Computed values

TiMn2Ga in No. 225, ε_biax = -2.4% in the (001) plane by r²SCAN (remark: doubtful; without LO-TO splitting) => top zone-centre optical mode 253 cm^-1
CdI2-type nickel(IV) oxide by r²SCAN+D3(BJ) (remark: without LO-TO splitting) => top zone-centre optical mode 679 cm^-1
Ce2N2Se in No. 164, ε_biax = -1% in the (0001) plane by PET-OMat-S (machine-learned potential) (remark: without LO-TO splitting) => top zone-centre optical mode 440 cm^-1
L10 iron platinum, +3% [100] uniaxial strain by PET-OMat-S (machine-learned potential) (remark: without LO-TO splitting) => top zone-centre optical mode 216 cm^-1